DFT results

We ran r2SCAN on r2SCAN+rVV10 geometries on a surface O atom (bonded to 2 Hf, and to Si of the adsorbate; level with the adsorbate-free surface's top heavy atom) beside intact adsorbed SiCl4 on bare, unpassivated (-111) surface of the monoclinic polymorph of HfO2 (adsorbate coverage of 0.76 per nm²) (remark: at best metastable, as a reacted form is lower) and found that its O Bader charge (ground state) is -1.47 e and its Bader charge on core-ionised O, counting the hole's positive charge is -0.88 e.

We ran rev-vdW-DF2 on gaseous Mo(C5H4tBu)2Br2 (from the crystal with space group P21212, 2 formula units per primitive cell) and found that its electric dipole moment is 7.36 D, its lowest ω_harm is 37 cm-1, its ⟨Mo–Br⟩ is 2.639 Å and its ⟨Mo–C⟩ is 2.323 Å.

We ran transition-state theory on PBEsol with r2SCAN+rVV10's prefactor on a single Mo adatom on Ta(110) with In in a quarter of its top layer (remark: not checked against measurements; the added element's arrangement is assumed; the prefactor is assumed, and may be tenfold off) and found that its rate constant kex(25 °C) per path for exchange with a surface atom is 0.0016 s⁻¹, its rate constant kex(100 °C) per path for exchange with a surface atom is 2.3 s⁻¹, its rate constant kex(250 °C) per path for exchange with a surface atom is 9000 s⁻¹ and its rate constant kex(400 °C) per path for exchange with a surface atom is 900000 s⁻¹.

We ran ωB97M-V//ωB97X-D3(BJ) on the O⁻ + CoBr⁺ ion-pair channel of gas-phase CoOBr under electron impact (remark: not checked against measurements; unsure, as CCSD(T) disagrees) and found that its minimum energy thermochemically required for the reaction at 0 K is 10.97 eV.

We ran r2SCAN+rVV10//rev-vdW-DF2 on Al(CH3)* + H* → Al* + CH4* on the Rh(111) surface (remark: the same calculation in rev-vdW-DF2 missed its lab check; the slab's lower magnetic state isn't used) and found that its barrier height from the separately adsorbed reactants is 1.70 eV.

When the conversion of H2O2 and Ge(OH)3(OGeF3) to GeF3(OOH) and Ge(OH)4 in an aqueous medium (in pure water, 1 M undissociated molecules, continuum solvation only) is calculated with DLPNO-CCSD(T)/CBS//B3LYP-D4 plus ωB97M-V/SMD solvation (remark: checked against only a few measurements), the ΔrG(25 °C) is 23.4 kJ/mol.

When Ru(0001) with H at the transition state for inward diffusion (the most weakly bound atom of an adsorbed layer of 10.5 H atoms/nm² (6 per cell), with the others left on the surface, between its most stable site up to 2.15 Å deep and that 2.15 to 4.3 Å deep) is calculated with rev-vdW-DF2, the Δz of H from the topmost clean-surface atoms (positive outward) is -2.02 Å, the H–Ru NN distance is 1.67 Å, the r(H···H) to the closest other H in the layer is 3.50 Å and the net Bader charge of H is -0.18 e.

We ran RPBE ΔSCF on r2SCAN+rVV10 geometries on a C atom (bonded to H, 2 C and Mg; one of 2 alike) of intact adsorbed MgCp2 on bare Mo(110) surface (adsorbate coverage of 0.89 per nm²) (remark: not checked against measurements; partly dissociated, with a bond stretched by over 18%) and found that its core-level C 1s binding-energy shift (relative to C bonded to H, 2 C and Mg in gaseous MgCp2, after adding the adsorbate-free surface's work function) is -1.23 eV.

We ran ωB97M-V//ωB97X-D3(BJ) on the gas-phase dissociative electron attachment e⁻ + Nb(O)Me2 → NbMe2⁻ + O (remark: not checked against measurements; a ground state's spin is unsure) and found that its minimum energy thermochemically required for the reaction at 0 K is 7.08 eV.

We ran RPBE//rev-vdW-DF2 on the reaction Co(iPr-amd)* → Co(CH3CH(CH2)NC(CH3)NCH(CH3)CH3)* + H* on Co(0001) (iPr-amd: N,N'-diisopropylacetamidinate) (remark: this method puts whole depositions too far uphill) and found that its surface reaction energy ΔE, each adsorbate in its own cell is 0.16 eV.

When substitutional Ta on the Ti site in amorphous TiN (average over sites) is calculated with r2SCAN (remark: not checked against measurements; a learned potential made the glass; sites were chosen for an easy hop of the host's atom), the binding energy of the solute–V_Ti pair at neighbouring sites (positive = bound) is 0.05 eV, the vacancy-mediated migration barrier into an adjacent Ti vacancy is 2.06 eV and the relative activation energy for vacancy hopping vs Ti (barrier difference less binding) is 0.52 eV.

We ran r2SCAN on a regular Ga-O bond near the interface of amorphous HfO2 on amorphous InGa3Zn2O8 (2.2 Å into the amorphous InGa3Zn2O8 from interface 1, total charge 0, reaction: Ga-O + HF → Ga-F + H-O) (remark: one path at one site in one model; the bonds that change differ from those named; an end point may not be fully relaxed; more than one step, with one saddle converged; the path dips below its start; not checked against measurements) and found that its Ea (forward) is 0.80 eV.

When 2L HfS2 with antiparallel AbC-AcB stacking order (biaxially strained by +2%, stacking written from the bottom layer up, anion sites capitalized) is calculated with HSE06-D3(BJ) on r2SCAN+rVV10 geometries (remark: not checked against measurements), the electrostatic potential offset between vacuum plateaus (top minus bottom) is 8.4 mV.

When a Si vacancy near the interface of SiO2 on Si0.75Ge0.25(001) strained to Si (0.6 Å into the Si0.75Ge0.25 from interface 2, at a site bonded to 2 O + 2 Si) is calculated with HSE06 (remark: one site in one model; one charge is only metastable; includes a wider rearrangement of the stack; not converged with the cell's size; this method missed its lab check; includes rebonding), the ΔQ between the relaxed geometries of charge states 0 and -1 is 8.3 amu^½ Å.

When interstitial hydrogen in amorphous indium tin zinc oxide (In:Sn:Zn = 3:1:2) (charge state -1, H bonded to Sn (1.86 Å) and In (2.07 Å), closest O 2.49 Å away from H) is calculated with r2SCAN (remark: a learned potential made the glass; this method's wavenumbers just missed their lab check), the ω_max of H (harmonic) is 1377 cm-1 and the H Bader charge is -0.42 e.

We ran LC-ωPBE-D3(BJ)/SMD//B3LYP-D4 on Si–O bond cleavage in Si(NH2)3-OSiH3 (silicon oxynitride cluster model) by H2O in aqueous solution (microsolvated by 3 additional waters, in pure water, associative channel) (remark: this method missed its lab check; probably overstates the barrier, as another protonated group would leave first) and found that its overall free-energy barrier ΔG‡ (25 °C, largest climb from the reactants or any earlier minimum, even an off-pathway one) is 79.4 kJ/mol and its per-bond log10 TST rate (rate in s⁻¹) in water alone at T = 25 °C is -1.1.

When the gas-phase dipolar dissociation e⁻ + Co(NO) → Co⁺ + NO⁻ + e⁻ is calculated with PBE0-D3(BJ)//ωB97X-D3(BJ) (remark: not checked against measurements; a ground state's spin is unsure; lacks the spin-orbit correction), the minimum energy thermochemically required for the reaction at 0 K is 8.78 eV.

We ran transition-state theory on rev-vdW-DF2//r2SCAN+rVV10 on the reaction HfCl4 → HfCl3* + Cl* at a full inhibitor layer of pyridine (bound by pyridine → C5H4N* + ½ H2; 4.7 per nm²), less one molecule per cell, on bare W(110) (1.48 nm² cell, gas at 10 Pa) (remark: not checked against measurements; a higher saddle may lie on the way; the inhibitors move aside, over an unknown barrier; with estimated vibrations) and found that its Arrhenius activation energy Ea with the adsorbed state as initial state, T = 250 °C is 1.70 eV, its log10(k/s⁻¹) from the adsorbed state at 250 °C is -3.3, its common logarithm of the rate coefficient for the reverse process (per second) at 250 °C is 10.3 and its log10 of the forward rate per site in s⁻¹ at 250 °C, ignoring the reverse reaction is -3.3.

When wurtzite AlN doped with 41.7% Er on the cation sites (unstressed, one Al28Er20N48 SQS, +P to −P along the lowest unconstrained path located, 48 f.u. switched) is calculated with HSE06 on r2SCAN+rVV10 geometries (remark: not checked against measurements), the polarization switching barrier is 34.8 meV per formula unit.

We ran r2SCAN on r2SCAN+rVV10 geometries on intact adsorbed N2H4 on bare RuAl(110) (coverage 1.00 per nm²) and found that its work function after adsorption is 3.31 eV.

When the third transition state in the aqueous cleavage of the Ge-Ge bond of GeF3-GeH3 (a cluster model of germanium) by HF2⁻ (3 further explicit waters, etchant at 1 mol/L, associative path; at this point: Ge-Ge breaks) is calculated with ωB97M-V/SMD//B3LYP-D4, the Wiberg index of the scissile Ge–Ge bond to the leaving group is 0.07, the IAO charge on the central Ge atom is 1.94 e and the q_IAO(leaving Ge) is -0.35 e.

We ran r2SCAN + T-matrix and Boltzmann transport on a substitutional tantalum impurity at the aluminum site in wurtzite aluminum nitride (1×10²⁰ cm⁻³ of defects in the +2 charge state, neglecting phonon-carrier scattering) (remark: this method missed its lab check on dopants that give free carriers; the defect's scattering is probably a little low) and found that its average rate of phonon scattering by defects at 2 THz is 8.1 ns⁻¹, its average rate of phonon scattering by defects at 3 THz is 200 ns⁻¹, its average rate of phonon scattering by defects at 4 THz is 460 ns⁻¹, its average rate of phonon scattering by defects at 6 THz is 120 ns⁻¹, its average rate of phonon scattering by defects at 8 THz is 92 ns⁻¹ and its average rate of phonon scattering by defects at 12 THz is 110 ns⁻¹.

We ran LDA on r2SCAN+rVV10 geometries on 180° domain wall on (010) in ferroelectric orthorhombic Pca2_1 HfO2 with La substituted for Hf at the wall (with the tetragonal pattern kept and the polar layers in register, at -1% biaxial strain across the polar axis, charge -1, defect at (0, 0, 0) of the non-polar parent's cell, one defect per 53 Å² of wall, wall moving with oxygen staying in its cation tetrahedron) (remark: not checked against measurements; the wall slides freely from some places; no true barrier, as the top lies below an end in this method; uncorrected for its images' field, which can attract the wall) and found that its ΔE‡ of the domain-wall step through the defect, easier direction is -0.009 eV and its Eb (wall step through the defect, harder direction) is 0.583 eV.

When the removal of one surface atom as SiH3(g) on monolayer H-terminated Si(110) (one H per top Si atom) after uptake of a further 3.2 H atoms per nm² (1.25 nm^2 surface supercell) is calculated with r2SCAN+rVV10 (remark: not checked against measurements; a rebuilt layer, which a real surface needn't reach; an upper bound), the energy required for removal at the least strongly held site found, any ligands being taken from the surface is 2.98 eV.

We ran DD-PBE0 on HSE06 geometries on a defect pair of a substitutional magnesium impurity at the silicon site and a substitutional nitrogen impurity at the oxygen site in α-quartz silica (space group #154) (charge 0, spin 1/2, about C1 symmetry, nucleus: N with 1 O at 1.34 Å, 1 Si at 1.79 Å and 1 Mg at 2.10 Å, part of the defect and with the most spin) and found that its ¹⁴N isotropic hyperfine coupling constant is 41.6 MHz, its ¹⁴N anisotropic hyperfine constant b (A∥ = a + 2b) is 39.7 MHz, its quadrupolar coupling constant CQ for nitrogen-14 is -6.50 MHz and its Voronoi spin population of the atom is 0.752 electrons.

When a free-standing 3.1 nm thick (111) film of Au (space group Fm-3m) (13 atomic layers) is calculated with PBEsol on rescaled r2SCAN geometries (remark: this method missed its lab check on elements' work functions), the Φ is 5.32 eV.

When flake-C13 adsorbed on Ir(211) (flake-C13: three fused rings of six bare carbon atoms, around one that they share) is calculated with rev-vdW-DF2, the adsorbate net charge from Bader charge analysis is -1.43 e, the ΔΦ (after minus before adsorption) at one adsorbate per 1.82 nm² is -0.05 eV and the largest harmonic frequency of the adsorbed species is 1459 cm-1.

When an O atom (bonded to 1 In and 2 Ga; 2.61 Å from the defect) at an O vacancy holding one H (charge -1; as H on metal; the missing O was bonded to 1 In, 2 Ga and 1 Zn; nearest metals Ga at 1.8 Å, In at 2.0 Å, In at 2.2 Å, Zn at 2.5 Å and In at 3.2 Å) in a-InGaZnO (In:Ga:Zn = 1:2:1) is calculated with LAK on r2SCAN geometries (remark: such values missed their lab check; a learned potential made the glass; the structure isn't a minimum in HSE06; metals trap two of the electrons, and in HSE06 such forms are almost never as stable as charge +1), the ¹⁷O quadrupole coupling constant (C_Q) is 5.90 MHz.

We ran LAK ΔSCF on r2SCAN geometries on an O atom (bonded to 4 Hf at 2.10 to 2.35 Å; 3.9 Å into the monoclinic HfO2(010) from the electrode's outer plane) in a stack of monoclinic HfO2(010) between W(110) electrodes (remark: atoms' shifts narrowly missed their lab check; one small model of the interface; the shift's zero is unsure by a few tenths of an eV) and found that its O 1s binding energy shift relative to the average in monoclinic HfO2(010) at 3 to 5.5 Å from the metal is 0.26 eV.

When the gas-phase dissociative electron attachment e⁻ + SbS2 → SbS + S⁻ is calculated with CCSD(T)//ωB97X-D3(BJ) (remark: not checked against measurements), the minimum energy thermochemically required for the reaction at 0 K is 0.33 eV.

We ran HSE06-D3//r2SCAN+rVV10 on As(NMe2)3 adsorbed on hydroxylated α-Al2O3(0001), with 15.3 bridging OH per nm² (molecular adsorption, coverage 0.73 nm⁻²) (remark: not checked against measurements) and found that its adsorption energy, defined as E(adsorbate/surface) − E(surface) − E(free adsorbate) is -0.91 eV.

We ran PBEsol ΔSCF on r2SCAN+rVV10 geometries on a Zn atom (bonded to 2 C, and to 2 Si and 2 Ti of the surface) of intact adsorbed ZnEt2 on bare, unpassivated (001) surface of the C54 polymorph of TiSi2 (adsorbate coverage of 0.64 per nm²) (remark: its lab check passed, but had no case like this; the thin slab distorts; the surface is metastable, as it has a lower form; its calibration, in a metal, may not carry over) and found that its Zn 2p3/2 core-level binding energy (CLBE, Fermi-level reference, aligned to one measured peak) is 1021.51 eV.